Calculated properties

formula & theory & remark & migration barrier of the pair of substitutional Co and a vacancy on Cu sites [eV] \\
\hline
Co diffusion in bulk Cu & DFT-r2SCAN & this method missed its lab check & 0.83 \\